Simulation summary

Na2ZrCl6 (R-3); r²SCAN+D3(BJ); E_f: -2.18 eV atom⁻¹; vs observed: Na2ZrCl6 (P-3m1): formation enthalpy = -1835 kJ/mol (298 K)
Mg2Zn3CdSe4Te2 (Cm); r2SCAN meta-GGA; E_f: -0.92 eV atom⁻¹
RhCu3Al6 (P3m1); HSE06 hybrid DFT (remark: doubtful: it includes the strain energy of another functional's geometry); E_f: -0.47 eV atom⁻¹
Ta3VFe4P4 (Pm); PET-OMat-S (machine-learned potential); E_f: -0.82 eV atom⁻¹
In3TiSn2O6 (C2/m); HSE06 hybrid DFT; E_f: -1.36 eV atom⁻¹
Ta2Pt (I4/mmm); DFT (PBEsol); E_f: -0.44 eV atom⁻¹
Na2TlAs (P2_1/m); r²SCAN+D4; E_f: -0.40 eV atom⁻¹
MgZn2HgTe4 (I-4); DFT-LDA (remark: doubtful: it includes the strain energy of another functional's geometry); E_f: -0.43 eV atom⁻¹
Ca4Pt4Si3Ge (R3); rev-vdW-DF2 (remark: doubtful: it includes the strain energy of another functional's geometry); E_f: -0.94 eV atom⁻¹
MnCoRh2Al4 (I4mm); MACE-MPA-0 (machine-learned potential); E_f: -0.75 eV atom⁻¹
ZrGeSSe3 (Cmc2_1); SG4 (remark: doubtful: it includes the strain energy of another functional's geometry); E_f: -0.83 eV atom⁻¹
monazite-type LaAsO4; r2SCAN meta-GGA; E_f: -2.61 eV atom⁻¹; vs observed: formation enthalpy = -1556.9 kJ/mol (298 K)